DFT results

C16H18ClNO (P-1) by HSE => calculated smallest valence-to-conduction band separation at the same k-point 3.92 eV, calculated Eg^SOC 3.92 eV